First-principles data

| crystal | case | theory | remark | result |
|---|---|---|---|---|
| H replacing O in the Mo(110)/m-HfO$_2$(010)/Mo(110) MIM stack | site in the monoclinic-phase HfO$_2$ film with 3 Hf bonds, 9.7 Å from the electrode's outermost plane at interface 1, 9.4×10¹³ cm⁻² | HSE06 | one site in one model | stable charge state for E$_F$ at the electrode Fermi level 1 e; Bader charge transfer from defect to electrode, in electrons gained by the electrode 0.24; shortest bond length of the H atom, to Hf 2.100 Å; Q$_{Bader}$(H) -0.64 e |
| interstitial O in a stack of amorphous HfO2 and amorphous SiO2 between TiN(001) electrodes with 1.7 more O per nm² | 10.9 Å from the electrode's outer plane at interface 2 (with the amorphous SiO2) and 0.1 Å from the boundary between the oxides, in the amorphous HfO2, 8.6×10¹³ per cm² | HSE06 | one site in one model; the defect moves or rebonds away from this site | stable charge state for E$_F$ at the electrode Fermi level -2 e; Bader charge transfer from defect to electrode, in electrons gained by the electrode -0.96; shortest bond length of the O atom, to Si 1.660 Å; Q$_{Bader}$(O) -1.53 e |